tetragonal Hf<sub>2</sub>TiO<sub>6</sub> in P4<sub>2</sub>/mnm by DFT (r2SCAN) → lattice thermal conductivity in its best direction at 300 K by the Boltzmann equation in r2SCAN 8.28 W/(m K)